Calculations on orthorhombic Hf3Ti2Zn3 in Immm with DFT-r2SCAN yield a formation energy of -0.17 eV/atom. With DFT-r2SCAN, we obtain for monoclinic Hf2PtP in P21/m (remark: metallic, and in good metals electrons carry most of the heat) a bulk over shear modulus of 2.08, a longitudinal sound speed of 4.66 km/s, a transverse sound speed of 2.53 km/s, a mean sound speed of 2.82 km/s, a Debye temperature of 322 K and a minimum lattice thermal conductivity of 0.79 W/(m K). With DFT-r2SCAN, we obtain for orthorhombic La5Pt2Si2 in Cmce a net magnetic moment of 0.06 μB/atom. With r2SCAN+rVV10, we obtain for monoclinic Ag3PtBr6F2 in C2/m a net magnetic moment of 0.00 μB/atom. Calculations on tetragonal Rb3SiF7 in P4/mbm with DFT-r2SCAN yield a mean Bader charge (Rb) of 0.92 e, a mean Bader charge (Si) of 3.41 e and a mean Bader charge (F) of -0.88 e. Calculations on orthorhombic Ta5W3 in Cmmm with DFT-r2SCAN yield a states at the Fermi level of 0.89 per eV per atom. Calculations on V6RuGa in Pm-3 with DFT-r2SCAN yield a unscreened plasma energy of free electrons of 3.29 eV, a lowest plasmon of 17.98 eV, a plasmonic quality −ε1/ε2 at 633 nm of 0.31, a sunlight absorbed by an opaque piece of 33 %, a daylight through a 10 nm film of 15 % and a mean interband ε2 from 800 to 2500 nm of 71. Calculations on Ca3CuRhO6 in C2/c with DFT-r2SCAN yield a field gradient Vzz (Cu) of -6.42 ×10²¹ V/m², a field gradient's asymmetry (Cu) of 0.22, a quadrupole coupling size (Cu) of 34.1 MHz, a highest NQR line (Cu) of 17.2 MHz, a field gradient Vzz (Rh) of -13.3 ×10²¹ V/m² and a field gradient's asymmetry (Rh) of 0.40.